| Compound | Case | Theory | Remark | log₁₀ of uptake rate on TiN(100) over SiO2 (lower limit, 150 °C) | log₁₀ of uptake rate on TiN(100) over SiO2 (lower limit, 250 °C) | log₁₀ of uptake rate on TiN(100) over SiO2 (lower limit, 350 °C) | log10 of the TiN(100)/SiO2 uptake rate ratio, upper limit, at 150 °C | log10 of the TiN(100)/SiO2 uptake rate ratio, upper limit, at 250 °C | log10 of the TiN(100)/SiO2 uptake rate ratio, upper limit, at 350 °C |
|---|---|---|---|---|---|---|---|---|---|
| bare TiN(100) versus amorphous SiO2 with 4.1 OH per nm² | initial uptake of bis(ethylbenzene)molybdenum after the inhibitor 3-hexyne (100 Pa; a layer with a one-molecule gap in each cell wherever it stays), precursor partial pressure 10 Pa | transition-state theory on optB88-vdW//r2SCAN+rVV10 (no better than guessing on published processes) | r2SCAN+rVV10 missed its lab check on sticking probabilities; first steps on ideal surfaces, not a film's selectivity; one patch of a glass that a learned potential made; the limits are for a further step that takes 1 s or no time; the slab has a lower form; this approach missed its lab check on selectivity; uptake on SiO2 is rough; uptake on TiN(100) is rough | -8.6 | -6.0 | -5.0 | -5.4 | -1.7 | 0.8 |